Q: What does r2SCAN+rVV10 give for ScRh2NiB in P4/mmm?
A: The density of electronic states g(E) within roughly 0.4 eV on either side of the Fermi level is 0.153 states/eV per atom.

Q: What does r2SCAN+SOC give for an As dopant on a Bi site (AsBi) in Sc2BiO2 in I4/mmm (1 in 5)?
A: The density of electronic states g(E) within roughly 0.4 eV on either side of the Fermi level is 0.132 states/eV per atom.

Task: estimate the r2SCAN meta-GGA result for Fe substituting for Co (12-fold site) in GdCo9Si2 in I41/amd (1 in 18).
Answer: density of electronic states g(E) within roughly 0.4 eV on either side of the Fermi level 0.920 states/eV per atom, spin polarization near E_F -50.84 %, net magnetic moment of the simulation cell (spin only) 38.01 μB and maximum site-projected spin moment 6.662 μB

Task: estimate the HSE06 hybrid DFT result for O substituting for N (site 3 of 6) in Nb6WCN6 in Cm (1 in 12).
Answer: density of electronic states g(E) within roughly 0.4 eV on either side of the Fermi level 0.070 states/eV per atom

Task: estimate the DFT (PBEsol) result for a neutral Co vacancy (site 3 of 3) in TiWCo4 in P-6m2 (36-atom cell).
Answer: density of electronic states g(E) within roughly 0.4 eV on either side of the Fermi level 1.421 states/eV per atom, spin polarization near E_F -3.41 %, net magnetic moment of the simulation cell (spin only) 8.36 μB and maximum site-projected spin moment 0.941 μB

Task: estimate the rVV10 result for Sb substituting for S (site 3 of 8) in NbSn3S8 in P3m1 (1 in 24).
Answer: density of electronic states g(E) within roughly 0.4 eV on either side of the Fermi level 0.337 states/eV per atom

Task: estimate the MS2 result for ordered Mo0.5W0.5Fe3Si2 in I4/mmm.
Answer: density of electronic states g(E) within roughly 0.4 eV on either side of the Fermi level 0.438 states/eV per atom

Q: What does r2SCAN meta-GGA give for Mo substituting for Co in Co3Si in P63/mmc (1 in 18)?
A: The density of electronic states g(E) within roughly 0.4 eV on either side of the Fermi level is 1.027 states/eV per atom.

Q: What does optPBE-vdW give for an Ag dopant on a Pt site (AgPt) (next to 12 Pt) in MoPt4 in I4/mmm (12.5% Ag)?
A: The density of electronic states g(E) within roughly 0.4 eV on either side of the Fermi level is 0.851 states/eV per atom.

Q: What does r2SCAN meta-GGA give for a neutral N vacancy defect (VN) (next to 3 Hf and 3 Zr) in Hf2Zr2N3 in R3m (28-atom cell) (remark: doubtful: the average over energy may be far from the value at the Fermi level itself, and can even change the other way)?
A: The density of electronic states g(E) within roughly 0.4 eV on either side of the Fermi level is 0.450 states/eV per atom.

Q: What does DFT-LDA give for an Au dopant on a Mg site (AuMg) (site 2 of 3) in Mg6LaCu2 in P4/mmm (1 in 24)?
A: The density of electronic states g(E) within roughly 0.4 eV on either side of the Fermi level is 0.551 states/eV per atom.

Task: estimate the DFT (PBEsol) result for a neutral Sr vacancy defect (VSr) in Sr2Au4ZnSi3 in P-4m2 (30-atom cell).
Answer: density of electronic states g(E) within roughly 0.4 eV on either side of the Fermi level 0.396 states/eV per atom

Task: estimate the OFR2 result for a neutral W vacancy defect (VW) (site 1 of 3) in ordered W0.625Mo0.375 in P4/mmm (32-atom cell).
Answer: density of electronic states g(E) within roughly 0.4 eV on either side of the Fermi level 0.582 states/eV per atom

Task: estimate the r2SCAN-L result for TiSn2S2Te2Se2 in C2/m.
Answer: density of electronic states g(E) within roughly 0.4 eV on either side of the Fermi level 0.300 states/eV per atom

Q: What does r2SCAN+SOC give for La2AgCu4Ge3 in P-4m2?
A: The density of electronic states g(E) within roughly 0.4 eV on either side of the Fermi level is 0.393 states/eV per atom.

Q: What does r2SCAN+rVV10 give for a neutral Pd vacancy defect (VPd) (site 1 of 3) in Fe4PtPd3 in Cmmm (32-atom cell)?
A: The density of electronic states g(E) within roughly 0.4 eV on either side of the Fermi level is 0.659 states/eV per atom, the spin polarization near E_F is -61.28 %, the net magnetic moment of the simulation cell (spin only) is 56.17 μB and the maximum site-projected spin moment is 3.305 μB.

Q: What does BEEF-vdW give for an I dopant on a Te site (ITe) in Ir2AuTe4 in Fd-3m (1 in 32)?
A: The density of electronic states g(E) within roughly 0.4 eV on either side of the Fermi level is 0.369 states/eV per atom.

Task: estimate the DFT (PBEsol) result for Zr2TiAl3 in P63/mmc.
Answer: density of electronic states g(E) within roughly 0.4 eV on either side of the Fermi level 0.944 states/eV per atom

Task: estimate the HSE06 hybrid DFT result for a neutral Cr-on-Mo antisite (site 2 of 2) in Mo2CrRuN4 in P3m1 (32-atom cell).
Answer: density of electronic states g(E) within roughly 0.4 eV on either side of the Fermi level 0.437 states/eV per atom

Q: What does r2SCAN+SOC give for Sc3Pd12In in P4/mmm?
A: The density of electronic states g(E) within roughly 0.4 eV on either side of the Fermi level is 0.646 states/eV per atom.

Task: estimate the DFT (PBEsol) result for Ni substituting for Rh in RhPt2 in I4/mmm (1 in 9).
Answer: density of electronic states g(E) within roughly 0.4 eV on either side of the Fermi level 1.557 states/eV per atom and spin polarization near E_F -3.56 %

Q: What does r2SCAN meta-GGA give for an Ir dopant on a Rh site (IrRh) (8-fold site) in Rh3NiZn4 in P4/mmm (1 in 12) (remark: doubtful)?
A: The density of electronic states g(E) within roughly 0.4 eV on either side of the Fermi level is 0.549 states/eV per atom.

Q: What does DFT-LDA give for a Ta dopant on a Ti site (TaTi) in a sheet of titanium disulphide (11.1% Ta)?
A: The density of electronic states g(E) within roughly 0.4 eV on either side of the Fermi level is 0.310 states/eV per atom.

Q: What does DFT (PBEsol) give for CoCrP2 in Pmc2_1?
A: The density of electronic states g(E) within roughly 0.4 eV on either side of the Fermi level is 0.658 states/eV per atom, the spin polarization near E_F is -7.31 % and the maximum site-projected spin moment is 0.744 μB.

Task: estimate the OFR2 result for a Ge dopant on a Si site (GeSi) (site 7 of 8) in RuCoNi6Si8 in Pm (1 in 16).
Answer: density of electronic states g(E) within roughly 0.4 eV on either side of the Fermi level 0.298 states/eV per atom

Q: What does r2SCAN+SOC give for Pt4Au8GaSn11 in C2?
A: The density of electronic states g(E) within roughly 0.4 eV on either side of the Fermi level is 0.370 states/eV per atom.

Task: estimate the r2SCAN meta-GGA result for an O dopant on a F site (OF) (site 2 of 3) in Pd2F5 in P-1 (1 in 20).
Answer: density of electronic states g(E) within roughly 0.4 eV on either side of the Fermi level 0.483 states/eV per atom

Task: estimate the MS-PBEl result for a Cu dopant on a Zn site (CuZn) in UNi4Zn in F-43m (1 in 4).
Answer: density of electronic states g(E) within roughly 0.4 eV on either side of the Fermi level 1.284 states/eV per atom

Task: estimate the HSE06 hybrid DFT result for Fe6Pt3PdNi2 in P4/mmm.
Answer: density of electronic states g(E) within roughly 0.4 eV on either side of the Fermi level 0.458 states/eV per atom, spin polarization near E_F -54.07 % and maximum site-projected spin moment 3.391 μB

Task: estimate the r2SCAN+SOC result for a neutral Pt vacancy defect (VPt) in LaRh2PtB in P4/mmm (30-atom cell).
Answer: density of electronic states g(E) within roughly 0.4 eV on either side of the Fermi level 0.228 states/eV per atom

Q: What does mBEEF give for Ta3NbC2N2 in P3m1?
A: The density of electronic states g(E) within roughly 0.4 eV on either side of the Fermi level is 0.559 states/eV per atom.

Q: What does DFT (PBEsol) give for Ca3Mg2AgTl6Al3 in F222?
A: The density of electronic states g(E) within roughly 0.4 eV on either side of the Fermi level is 0.311 states/eV per atom.